DFT-PBEsol run on In7AlP8 (space group Fmm2), neutral P_{In} center (site 1 of 3), 32-atom cell (remark: doubtful) finished: cell spin magnetic moment = 0.164 μB, largest local spin magnetic moment μ_spin = 0.023 μB